## H4MnAs3NS6 [R3], +2.25% biaxial strain parallel to (0001)
HSE06 results
remark: doubtful
hole mass (harmonic mean over directions): 3.133 m_e

## Sr2Ca2Sb2Se [I4/mmm]
r2SCAN results
hole mass (harmonic mean over directions): 0.378 m_e

## nitrogen (N) [P63/mmc], -1% biaxial strain parallel to (0001)
LDA results
hole mass (harmonic mean over directions): 2.637 m_e
energy relative to the unstrained cell: 0.384 meV/atom
mean in-plane stress, positive in tension: -0.077 GPa

## Sc4SSe3Te2 [R3m]
rev-vdW-DF2 results
hole mass (harmonic mean over directions): 0.389 m_e

## PbTi2SnO6 [Amm2], -1% uniaxial strain along [100]
HSE06 results
remark: doubtful
hole mass (harmonic mean over directions): 0.640 m_e

## TlLi2BiCl6 [R-3], at p = 1 GPa
PBEsol results
hole mass (harmonic mean over directions): 0.682 m_e

## lanthanum yttrium oxide (LaYO3) [Imma], +2% biaxial strain parallel to (100)
PBEsol results
hole mass (harmonic mean over directions): 1.001 m_e
energy relative to the unstrained cell: 9.621 meV/atom
mean in-plane stress, positive in tension: 5.161 GPa

## SZO (SrZrO3) [Cmcm], at p = 7.5 GPa
r2SCAN results
remark: doubtful
hole mass (harmonic mean over directions): 1.831 m_e

## carbon dioxide (CO2) [P6222]
LDA results
remark: doubtful
hole mass (harmonic mean over directions): 1.748 m_e

## Pb2TiSnO6 [Pmm2]
LAK results
hole mass (harmonic mean over directions): 0.634 m_e

## Bi2Sb4O8BrCl [I4/mmm]
TASK results
hole mass (harmonic mean over directions): 0.786 m_e

## CsRb2CdF5 [Immm], -0.75% biaxial strain parallel to (100)
r2SCAN results
remark: doubtful
hole mass (harmonic mean over directions): 1.960 m_e